Simulation summary

Task: estimate the r²SCAN+U and HSE06 result for Ag3NiF6 in P21/c, no. 14.
Answer: ε_inf 3.46, ionic dielectric constant 4.54, optical index n 1.86, double refraction 0.278, normal-incidence reflectance below the band gap 0.091 and electronic contribution to the polarizability 14.4 Å³ per formula unit

Q: What does HSE06 give for HgCd2S3 in Cmc21?
A: The ε_inf is 5.76, the optical index n is 2.40, the double refraction is 0.021, the normal-incidence reflectance below the band gap is 0.170 and the electronic contribution to the polarizability is 22.2 Å³ per formula unit.

Q: What does HSE06 give for NbVO5 in Pnma, no. 62?
A: The ε_inf is 4.38, the optical index n is 2.09, the double refraction is 0.037, the normal-incidence reflectance below the band gap is 0.125 and the electronic contribution to the polarizability is 14.6 Å³ per formula unit.

Q: What does r²SCAN+U and HSE06 give for SrV4O10 in P-1, no. 2?
A: The ε_inf is 4.49, the ionic dielectric constant is 7.86, the optical index n is 2.12, the double refraction is 0.370, the normal-incidence reflectance below the band gap is 0.129 and the electronic contribution to the polarizability is 24.7 Å³ per formula unit.

Q: What does HSE06 give for AgHg2AlS4 in I-42m, no. 121?
A: The ε_inf is 6.22, the optical index n is 2.49, the double refraction is 0.040, the normal-incidence reflectance below the band gap is 0.183 and the electronic contribution to the polarizability is 28.5 Å³ per formula unit.

Q: What does HSE06 give for HgSnS in P3m1?
A: The ε_inf is 9.83, the optical index n is 3.14, the double refraction is 0.073, the normal-incidence reflectance below the band gap is 0.267 and the electronic contribution to the polarizability is 15.4 Å³ per formula unit.

Task: estimate the HSE06 result for CsCuO2 in Cmcm.
Answer: ε_inf 3.47, optical index n 1.86, double refraction 0.728, normal-incidence reflectance below the band gap 0.091 and electronic contribution to the polarizability 9.46 Å³ per formula unit

Task: estimate the HSE06 result for BaZr(PO4)2 in P-3m1, no. 164.
Answer: ε_inf 2.80, optical index n 1.67, double refraction 0.000, normal-incidence reflectance below the band gap 0.064 and electronic contribution to the polarizability 16.3 Å³ per formula unit